## one H atom on free-standing graphene with a divacancy whose 4 rim atoms are replaced by O, where it lands
r²SCAN+rVV10 results
distance from the midplane of the sheet: 1.40 Å
Bader net charge Q_H: 0.06 e
magnetic moment in the PAW sphere of H: 0.01 μB
shortest distance between the guest H and the C atoms of the sheet: 1.11 Å
maximum displacement d_max of any atom in the sheet: 0.41 Å
net magnetic moment: 0.99 μB

## single Mg adatom at an A step (with a square microfacet) of Au(111)
r²SCAN+rVV10 results
remark: this method missed its lab check on metal adatoms; the adatom is metastable, as it's lower once it enters or rearranges the surface
adsorption energy at the step foot, relative to the free atom (negative = bound): -3.107 eV

## Ru [P63/mmc], randomly placed Ag atoms on Ru sites, 6.2 per 100 lattice sites
r²SCAN on PBEsol geometries results
approximate Ru share of the projected DOS at the Fermi level: 98 %
approximate Ag share of the projected DOS at the Fermi level: 2 %

## Ge(001)-(2×1) surface terminated with chlorine except at the reaction site, band of the Ge-H stretch of GeH bonded to three Ge (one mode per cell) at the reacting site after the step SiH4(g) → SiH3* + H* (at the two atoms of one dimer (bare Ge and bare Ge)), supercell cross-section 2.6 nm²
rev-vdW-DF2 results
remark: not checked against measurements; the product may have lower forms
infrared intensity I⊥ (per cell, field perpendicular to the surface plane): 3.7 km/mol

## baddeleyite (O2Zr), fluorine–fluorine complex (F(O)–F(i)), charge +1, spin 1/2, on the O site with 3 Zr at a mean 2.09 Å, about C1 symmetry, nucleus: Zr with 6 O at 2.05 to 2.29 Å and 2 F at 2.25 to 2.30 Å, 2.29 Å from the atom with the most spin
HSE results
remark: the isotropic part is numerically unsure by about 3 MHz; the isotropic part lacks core polarization
⁹¹Zr isotropic hyperfine coupling constant: 6.67 MHz

## an O vacancy near the interface of SiO2 on the polar faces of Al0.25Ga0.75N, 5.8 Å into the amorphous SiO2 from interface 2, the N face, (000-1), of Al0.25Ga0.75N against SiO2, at a site bonded to 2 Si
HSE results
remark: one site in one model; a metastable level; a nearby site is lower; a lower state of another sort isn't counted; this method missed its lab check; includes rebonding
vertical trap level above EV of Al0.25Ga0.75N, charge state +1 → 0: 4.29 eV
Franck-Condon shift in the final state of the +1 → 0 charge transition: 3.11 eV
ΔQ = (Σ mi ΔR_i²)^½ between charge states +1 and 0: 11.7 amu^½ Å

## first intermediate in the aqueous cleavage of the Si-F bond of Si(OH)3-F by water, 2 further explicit waters, in pure water, associative path; at this point: adduct
ωB97M-V/SMD//B3LYP-D4 results
Wiberg bond index of the Si–F bond to the leaving group: 0.52
IAO-derived charge of the silicon center: 1.94 e
q_IAO(leaving F): -0.64 e

## Ir(111)-(2×2) with 0.25 ML of O in fcc sites, C atom (bonded to O and Co; one of 4 alike) of intact adsorbed dicobalt hexacarbonyl tert-butylacetylene, surface concentration Γ = 0.98 nm⁻²
PBEsol ΔSCF on r²SCAN+rVV10 geometries results
remark: not checked against measurements; at best metastable, as a reacted form is lower; a charge-transfer final state, so the main line may lie higher
core-level C 1s binding-energy shift (relative to C bonded to O and Co in gaseous CCTBA, a mean over 6 such atoms, after adding the adsorbate-free surface's work function): -1.05 eV

## bixbyite In2O3 [Ia-3], Cr on In's site, charge +2, spin 1/2, on the In site with 6 O at a mean 2.19 Å, about C2 symmetry, nucleus: Cr with 6 O at 1.73 to 2.24 Å, part of the defect and with the most spin
PBEsol on HSE06 geometries results
remark: not checked against measurements
eQV_zz/h at the ⁵³Cr nucleus: -10.0 MHz

## amorphous phase of In-Ga-Zn-O with 1:1:4 cation stoichiometry, Ga atom (bonded to 4 O at 1.81 to 1.87 Å), pristine structure from quench run 5
r²SCAN results
remark: such values missed their lab check; a learned potential made the glass
⁷¹Ga C_Q: 17.2 MHz
electric-field-gradient (EFG) asymmetry η: 0.62

## α-cristobalite SiO2(101) with 4.9 single silanols per nm², reaction O-H* + Co(acac)2 → O-Co(acac)* + Hacac (first ligand exchange), 1.63 nm² cell
RPBE//r²SCAN+rVV10 results
remark: r2SCAN+rVV10 missed its lab check on barriers; a structure isn't fully relaxed
ETS − E(separated reactants): 1.01 eV

## solid Ba(thd)2(thf)4, molecular solid crystallizing in C2/c, primitive cell containing 2 formula units
PBE0-D4//rev-vdW-DF2 results
remark: the same calculation in rev-vdW-DF2 missed its lab check on differences between like compounds
sublimation energy at 0 K without ZPE: 158.7 kJ mol⁻¹
approximate solid-to-gas enthalpy change at 298 K (static energy change − 2RT): 153.8 kJ mol⁻¹
D4 London dispersion contribution to the sublimation energy (no vibrations): 186.7 kJ mol⁻¹

## C [Fd-3m], Be on C's site next to Sn on C's site, charge -1, spin 1/2, about C3v symmetry, nucleus: C with 4 C at 1.54 Å, 3.95 Å from the atom with the most spin
r²SCAN on HSE06 geometries results
spin-up minus spin-down electron count in the atom's Voronoi cell: 0.003 electrons

## 10-cation-layer rutile (P42/mnm) TiO2(001) slab in vacuum, 2×2 supercell, 3 × (O adsorbed as peroxide) per 84 Å² cell on each surface
one-shot HSE06 on r²SCAN+rVV10 orbitals and geometries results
remark: not checked against measurements; the k-mesh can miss a band edge
ionisation potential averaged over the two faces: 7.67 eV

## gallium arsenide GaAs, oxygen–tellurium complex (O(As)–Te(As)), charge +1, spin 1/2, about C1 symmetry, nucleus: O with 3 Ga at 1.97 to 2.02 Å, part of the defect, 3.04 Å from the atom with the most spin
HSE results
remark: this charge is never the stable one
isotropic hyperfine parameter a for ¹⁷O: -147 MHz
axial component of the ¹⁷O hyperfine tensor, (A∥ − A_iso)/2: -5.80 MHz
CQ(¹⁷O): 7.09 MHz
EFG asymmetry (Vxx − Vyy)/Vzz: 0.07
spin-up minus spin-down electron count in the atom's Voronoi cell: 0.085 electrons
integrated s spin density inside the atomic PAW sphere: 0.016 electrons

## an O vacancy near the interface of SiO2 on 4H-SiC(1-100), 0.4 Å into the amorphous SiO2 from interface 1, at a site bonded to 2 Si
HSE results
remark: one site in one model; this method missed its lab check
trap energy ET − EV for the +2/0 transition, with EV of 4H-SiC: 0.38 eV
EC − ε(+2/0) of 4H-SiC: 2.75 eV
Fermi level above the amorphous SiO2 VBM at which charge states +2 and 0 have equal formation energy: 2.54 eV
thermodynamic transition level (+2/0), energy below the conduction band minimum of amorphous SiO2: 4.93 eV